Compound  Symmetry  System  Method  Result
rhombohedral Mg2Pt3O8  R-3m  +1% equibiaxial strain in (10-10)  MACE-MPA-0 (machine-learned potential)  atomic volume 12 Å³/atom
trigonal GeBi4Te7  P-3m1  uniaxially strained by -1.5% along [0001]  LDA  strain-induced change in total energy 0.970 meV/atom; stress along the uniaxial loading direction (positive for tension) -0.659 GPa